In2B2N3As (space group P3m1); rev-vdW-DF2; volume 15.3 Å³/atom